Relaxed structures from a DFT study of Cd on Ga's site next to S on N's site in GaN (P63mc)

They can include metastable forms, forms that only their symmetry keeps from distorting, and reference structures, such as a clean host or a free molecule. Many lattices were held, and may come from another functional. Learned potentials proposed many of the starting structures, and made any amorphous part.

A supercell with the defect (1 Cd, 77 Ga, 77 N and 1 S atoms, charge +1, net moment 1 μB), relaxed in HSE06:
156
Lattice="11.1438 -2.7574 5.1846 -1.592 -8.2721 10.3692 6.3679 -5.5148 -10.3692" pbc="T T T"
N 7.968 -6.434 -8.409
Ga 6.367 -7.355 -7.79
N 6.366 -7.357 -5.845
N 9.57 -7.363 -5.834
N 12.732 -7.333 -5.768
N 4.766 -4.597 -5.835
Ga 6.375 -9.183 -5.185
Ga 9.546 -9.191 -5.161
Ga 7.965 -6.466 -5.247
Ga 4.783 -6.436 -5.208
Ga 11.136 -6.424 -5.166
N 7.958 -6.473 -3.297
N 4.781 -6.446 -3.252
N 3.167 -3.665 -3.253
N 6.334 -3.647 -3.285
N 6.366 -9.194 -3.231
N 9.549 -9.192 -3.214
N 12.737 -9.19 -3.229
N 15.921 -9.191 -3.227
N 11.131 -6.425 -3.212
Ga 7.964 -4.595 -2.939
Ga 4.755 -4.602 -2.674
Ga 4.774 -10.111 -2.594
Ga 7.957 -10.11 -2.588
Ga 11.15 -10.114 -2.596
Ga 14.326 -10.109 -2.595
Ga 6.367 -7.36 -2.608
Ga 9.548 -7.358 -2.59
Ga 12.729 -7.355 -2.594
Ga 15.913 -7.356 -2.601
N 4.535 -4.726 -0.739
S 8.015 -4.652 -0.698
N 6.36 -12.864 -0.635
N 4.757 -10.132 -0.641
N 7.952 -10.101 -0.633
N 11.169 -10.124 -0.644
N 14.334 -10.1 -0.642
N 3.167 -7.372 -0.645
N 6.342 -7.404 -0.642
N 9.583 -7.416 -0.632
N 12.73 -7.35 -0.639
N 11.208 -4.587 -0.633
N 3.185 -1.828 -0.638
Ga 4.766 -11.961 0.008
Ga 11.156 -11.95 -0.007
Ga 7.939 -11.929 0.006
Ga 14.341 -11.929 0.001
Ga 6.34 -9.24 0
Ga 9.585 -9.247 -0.001
Ga 12.744 -9.188 -0.005
Ga 4.763 -6.495 0.025
Ga 11.146 -6.434 0.007
Ga 14.319 -6.428 -0.022
Ga 3.096 -3.653 0.017
Ga 1.591 -0.907 0.007
Ga 7.967 -6.724 0.108
Cd 6.112 -3.468 0.153
N 9.56 -14.703 1.948
N 11.151 -11.951 1.948
N 3.183 -9.189 1.947
N 6.365 -9.191 1.95
N 4.775 -11.95 1.961
N 7.958 -11.946 1.96
N 14.33 -11.949 1.955
N 9.564 -9.2 1.951
N 12.74 -9.191 1.952
N 7.963 -6.475 2.005
N 1.594 -6.431 1.953
N 4.776 -6.437 1.964
N 11.138 -6.431 1.96
N 3.184 -3.682 1.959
N 9.576 -3.667 2.004
N 6.35 -3.687 2.23
Ga 6.369 -12.867 2.59
Ga 9.559 -12.864 2.581
Ga 12.737 -12.868 2.589
Ga 4.773 -10.107 2.581
Ga 7.964 -10.103 2.579
Ga 11.153 -10.119 2.591
Ga 14.328 -10.113 2.583
Ga 3.176 -7.356 2.596
Ga 6.351 -7.367 2.629
Ga 9.573 -7.375 2.623
Ga 12.733 -7.355 2.58
Ga 1.586 -4.597 2.602
Ga 7.972 -4.615 2.625
Ga 11.168 -4.602 2.623
Ga 3.198 -1.838 2.587
Ga 4.745 -4.62 2.675
Ga 6.365 -1.81 2.665
N 9.565 -12.871 4.531
N 12.732 -12.873 4.543
N 1.615 -10.108 4.534
N 4.783 -10.091 4.529
N 7.971 -10.092 4.525
N 11.145 -10.115 4.545
N 12.7 -7.361 4.537
N 3.183 -7.346 4.543
N 14.318 -15.626 4.566
N 6.371 -12.864 4.556
N 6.363 -7.35 4.564
N 9.552 -7.36 4.563
N 1.593 -4.589 4.551
N 4.754 -4.614 4.608
N 7.976 -4.61 4.575
N 11.151 -4.597 4.566
Ga 4.751 -11.925 5.122
Ga 7.994 -11.925 5.123
Ga 12.735 -14.7 5.208
Ga 11.148 -11.95 5.182
Ga 14.318 -11.967 5.183
Ga 3.19 -9.179 5.171
Ga 6.381 -9.189 5.175
Ga 9.56 -9.194 5.191
Ga 12.729 -9.198 5.186
Ga 1.599 -6.424 5.188
Ga 4.77 -6.446 5.216
Ga 7.959 -6.44 5.202
Ga 11.126 -6.431 5.198
Ga 6.369 -3.681 5.179
Ga 9.553 -3.679 5.196
N 7.994 -11.924 7.074
N 11.147 -11.945 7.136
N 3.167 -9.172 7.112
N 6.389 -9.186 7.118
N 9.56 -9.189 7.142
N 1.586 -6.426 7.138
N 7.963 -6.435 7.149
N 11.146 -6.436 7.141
N 12.732 -14.702 7.152
N 4.778 -6.444 7.158
Ga 4.774 -10.06 7.732
Ga 9.558 -12.859 7.775
Ga 12.736 -12.864 7.771
Ga 1.599 -10.103 7.771
Ga 7.967 -10.103 7.768
Ga 11.148 -10.109 7.778
Ga 6.375 -7.354 7.784
Ga 0 -7.347 7.78
Ga 3.175 -7.342 7.78
Ga 9.554 -7.35 7.779
N 4.753 -9.852 9.625
N 7.989 -10.065 9.731
N 11.154 -10.102 9.733
N 3.156 -7.287 9.729
N 6.393 -7.326 9.734
N 9.563 -7.33 9.73
Ga 11.203 -11.938 10.374
Ga 6.381 -9.154 10.372
Ga 3.158 -9.103 10.359
Ga 9.583 -9.147 10.372
Ga 8.195 -11.813 10.473
N 11.149 -11.944 12.328
N 6.364 -9.199 12.329
N 9.55 -9.19 12.326
Ga 7.957 -10.091 12.993
